Task: estimate the PBEsol ΔSCF on r2SCAN+rVV10 geometries result for a surface Al atom (bonded to 3 O, and to O of the adsorbate; 0.2 Å below the adsorbate-free surface's top heavy atom) beside adsorbed atomic O on bare amorphous Al2O3 (coverage 0.90 per nm²) (remark: one small patch, and a learned potential made the glass; its calibration, in a metal, may not carry over).
Answer: Al 2p3/2 XPS binding energy referred to the vacuum level of the surface before adsorption and calibrated to a single measured peak 79.66 eV

Q: What does PBEsol ΔSCF on r2SCAN+rVV10 geometries give for a surface Al atom (bonded to 3 N, and to Cl of the adsorbate; 1.7 Å below the adsorbate-free surface's top heavy atom) beside reacted AlMe2Cl (split into C2H6Al (on Al and F) and Cl (on Al)) on AlN(0001) slab with three F adatoms per four first-layer Al atoms (coverage 1.00 per nm²) (remark: its lab check passed, but had no case like this; the slab has an unscreened polarization field; the slab's own field lowers the top's lines by roughly 0.55 eV against the substrate's; its calibration, in a metal, may not carry over; other products may be lower)?
A: The Al 2p3/2 XPS binding energy referred to the vacuum level of the surface before adsorption and calibrated to a single measured peak is 79.75 eV.

Task: estimate the RPBE ΔSCF on r2SCAN+rVV10 geometries result for an Al atom (bonded to 3 C, and to 2 Ni and Al of the surface) of intact adsorbed AlEt3 on clean NiAl(110) (coverage 1.08 per nm²) (remark: its lab check passed, but had no case like this; its calibration, in a metal, may not carry over).
Answer: Al 2p3/2 core-electron binding energy (CEBE) from EF on a scale anchored to one measured line 72.36 eV

Task: estimate the r2SCAN ΔSCF on r2SCAN+rVV10 geometries result for a surface Al atom (bonded to 6 Ru and 3 Al, and to 2 C of the adsorbate; 0.1 Å below the adsorbate-free surface's top heavy atom) beside intact adsorbed (benzene)(1,3-cyclohexadiene)ruthenium on bare RuAl(110) (coverage 1.00 per nm²) (remark: its lab check passed, but had no case like this; partly dissociated, with a bond stretched by over 18%; its calibration, in a metal, may not carry over; at best metastable, as a reacted form is lower).
Answer: Al 2p3/2 core-electron binding energy (CEBE) from EF on a scale anchored to one measured line 72.14 eV